Zr4MoC5 (R-3m), W substituting for Zr (site 1 of 2), 1 in 12
functional: DFT (PBE)
average DOS within approximately ±0.4 eV of the Fermi level: 0.283 states/eV per atom

Al4P2AsSb (R3m), (11-20) surface, 8.0 Å film
functional: revPBE+D3(BJ)
ionisation energy: 5.09 eV

rhombohedral Mg2Zn3S5 (R3m), (11-20) face, 7.7 Å film
functional: HSEsol
electron affinity (EA): 3.03 eV

FeCo2, thin film exposing the (001) face, about 8 Å thick ({0001} on the underlying hexagonal axes)
functional: optB88-vdW
E_vac − EF: 4.87 eV

rhombohedral TiNbCN (R3m), (11-20) face, 4.6 Å film
functional: MACE-MPA-0 (machine-learned potential)
surface energy σ: 2.82 J/m^2

cubic Tl (Im-3m)
functional: DFT (PBE)
unit-cell edge length a: 3.974 Å
calculated density: 10.81 g cm⁻³
average nearest-neighbour interatomic distance: 3.442 Å
minimum interatomic distance: 3.442 Å
measured: a = 3.88 Å (β, bcc), density 11.75 g/cm³ (β, bcc, high-temperature phase, actual measurement temperature unclear)

FePt (R-3m), (11-20) surface, 8.1 Å film
functional: SevenNet-l3i5 (machine-learned potential)
surface energy σ: 1.83 J/m^2

trigonal BP (P3m1), C-on-P substitution (site 1 of 2), 1 in 18
functional: vdW-DF2
M_tot per cell: 0.989 μ_B
largest on-site spin moment: 0.061 μ_B

trigonal In2PSb (P3m1)
functional: PET-OMat-S (machine-learned potential)
volume: 31.4 Å³/atom

trigonal Sn2S2SeTe (P3m1), neutral Te vacancy, 24-atom cell, from the pure elements
functional: r2SCAN+D3(BJ)
formation energy E_f: 0.72 eV

PdSe (P63/mmc), (11-20) surface, 5.7 Å film
functional: DFT-LDA
E_vac − EF: 5.18 eV

trigonal Co2Cu (P-3m1)
functional: DFT (PBEsol)
unit-cell edge length a: 2.462 Å
cell length c: 24.42 Å